DFT results

Task: estimate the PBEsol+D3(BJ) result for a neutral vacant oxygen site (next to 1 Cd and 3 Zn) in MgCdZn4O6 (Pmm2) (24-atom cell, chemical potentials of the pure elements) (remark: doubtful: it includes the strain energy of another functional's geometry).
Answer: defect formation energy 3.76 eV

Q: What does PBE give for HfZrSiGeO8 (P2)?
A: The avg. distance from Si to its 6 NNs is 1.849 Å and the avg. distance from Ge to its 6 NNs is 1.949 Å.

Q: What does HSE06@PBE give for the MgGeAs2(010) surface (Pna21) (12.6 Å thick film)?
A: The calculated minimum direct band gap is 1.992 eV.

Task: estimate the LDA result for an ultrathin sheet of SnZnSe2 (R3m) (2 monolayers) (remark: doubtful).
Answer: E_vac − E_CBM 4.20 eV

Q: What does optB88-vdW give for KVSe2 (C2/c)?
A: The calculated bandgap is 0.22 eV.

Task: estimate the PBE+D3(BJ) result for an ultrathin sheet of Sb2SeTe2 (R3m) (3 monolayers).
Answer: nearest-neighbor distance averaged over all atoms 2.953 Å, distance between the outermost atomic planes 26.77 Å and average spacing between adjacent layers 9.765 Å

Q: What does LDA give for a neutral vacant selenium site in Sn2GeSe6 (P-31m) (27-atom cell, chemical potentials of the pure elements) (remark: doubtful: it relaxed to a cell whose proportions differ from the given one's by over 8%)?
A: The defect formation energy is 0.49 eV.

Task: estimate the PBEsol result for a neutral vacant hafnium site (site 1 of 2) in Hf2TiGeO8 (Cm) (supercell size: 36 atoms).
Answer: calculated largest energy gap near the Fermi level 2.230 eV and calculated HOMO-LUMO gap 0.000 eV

Q: What does LDA give for the zincblende HgSe(110) surface (4.3 Å thick film) (remark: doubtful: it includes the strain energy of another functional's geometry)?
A: The γ_surf is 0.25 J m-2.

Q: What does PBEsol give for a neutral vacant niobium site (next to 2 As and 4 P) in Nb2AsP (Imm2) (supercell size: 36 atoms)?
A: The electronic density of states near the Fermi level (within about 0.4 eV) is 0.473 states/eV per atom.

Q: What does PBEsol give for a silver atom occupying a magnesium lattice site (next to 10 Mg and 2 Sn) in Mg6SnAs (Amm2) (doped with 16.7% silver)?
A: The lattice constant a is 4.990 Å, the lattice constant b is 6.000 Å, the cell parameter along the c axis is 11.01 Å, the average bond length at the dopant site (12 nearest neighbors) is 3.069 Å and the volume change per atom is -6.402 %.

Task: estimate the HSE06@PBE result for AlIn2GaO6 (R3).
Answer: calculated bandgap 3.70 eV

Q: What does LDA give for the BeAgGaS3(100) surface (P-1) (9.7 Å thick film)?
A: The VBM depth below vacuum is 5.97 eV.

Task: estimate the optB88-vdW result for a neutral vacant oxygen site in CdO (Fm-3m) (32-site supercell, μ_O at the O-rich limit).
Answer: defect formation energy 3.12 eV

Task: estimate the r2SCAN result for the (111) surface of SrH2 (Fm-3m) (10.2 Å film).
Answer: VBM depth below vacuum 4.40 eV

Q: What does PBEsol give for the (11-20) surface of Ni2AuInBi (P3m1) (6.5 Å film)?
A: The nearest-neighbor distance averaged over all atoms is 2.585 Å, the separation of the film's two opposite outermost atomic planes is 4.833 Å and the minimum distance between any two atoms is 2.550 Å.

Task: estimate the PBEsol result for Ga substituting for Ti in HfTiO4 (P21212) (1 in 4).
Answer: net magnetic moment of the simulation cell (spin only) 0.993 μ_B and maximum site-projected spin moment 0.126 μ_B

Task: estimate the r2SCAN result for the SnGeS2(010) surface (Cm) (7.7 Å thick film).
Answer: VBM depth below vacuum 4.75 eV

Q: What does optB88-vdW give for the In3GaAs2Sb2(010) surface (Cm) (6.6 Å thick film)?
A: The calculated minimum direct band gap is 0.538 eV.

Task: estimate the MACE-MPA-0 (machine-learned potential) result for the (10-11) surface of GaAlO3 (R-3) (8.1 Å film).
Answer: γ_surf 1.58 J m-2

Q: What does PBE give for a lead atom occupying a gallium lattice site in GaAlPSb (R3m) (site fraction 1/7)?
A: The electronic density of states near the Fermi level (within about 0.4 eV) is 0.155 states/eV per atom.

Task: estimate the PBE result for the Si2CGe(11-20) surface (R3m) (3.4 Å thick film).
Answer: nearest-neighbor distance averaged over all atoms 1.944 Å, separation of the film's two opposite outermost atomic planes 2.956 Å and minimum distance between any two atoms 1.781 Å

Q: What does PBE give for a neutral silicon-on-ruthenium antisite defect in FeSi-type RuSi (P213) (supercell size: 32 atoms) (remark: doubtful)?
A: The net magnetic moment of the simulation cell (spin only) is 0.449 μ_B and the maximum site-projected spin moment is 0.046 μ_B.

Task: estimate the PBEsol result for the CrB-type VB(001) surface (Cmcm) (8.9 Å thick film).
Answer: electron work function 4.01 eV

Task: estimate the PBEsol result for Ag2PdSn (Pmn21).
Answer: electronic density of states near the Fermi level (within about 0.2 eV) 0.363 states/eV per atom

Q: What does rigid-ion Morse (force field) give for Ge3SiO8 (P2/m)?
A: The Hill-averaged shear modulus GH is 156.5 GPa, the aggregate Young's modulus Y (VRH) is 397.6 GPa, the Poisson's ratio (Voigt–Reuss–Hill average) is 0.270, the vL (polycrystal) is 9.368 km s⁻¹, the polycrystalline shear wave velocity is 5.256 km s⁻¹ and the elastic Debye temperature θD is 833.1 K.

Q: What does PBE+D3 give for CdZnSiO4 (Imma)?
A: The calculated bandgap is 1.50 eV.

Task: estimate the PBEsol result for YScF6 (C2).
Answer: lattice constant a 5.937 Å, lattice constant b 5.937 Å, cell parameter along the c axis 8.345 Å, crystallographic density Dx 2.798 g/cm³, nearest-neighbor distance averaged over all atoms 2.058 Å and avg. distance from Sc to its 6 NNs 2.063 Å

Q: What does r2SCAN give for a nitrogen atom occupying a carbon lattice site (next to 1 Si) in Pt2Si3C3Sn2 (P3m1) (site fraction 1/12)?
A: The substitutional energy is -2.66 eV.

Task: estimate the PBE result for Al substituting for In in LuAu2In (Fm-3m) (25% Al).
Answer: electronic density of states near the Fermi level (within about 0.4 eV) 0.381 states/eV per atom

Task: estimate the MACE-MPA-0 (machine-learned potential) result for a neutral O interstitial in α-quartz SiO2 (P3221) (27-atom cell, O-rich).
Answer: defect formation energy 2.02 eV

Q: What does PBEsol give for a (0001) film of Y2O3 (about 10 Å thick)?
A: The lattice constant a is 5.754 Å, the nearest-neighbor distance averaged over all atoms is 2.157 Å and the distance between the outermost atomic planes is 8.555 Å.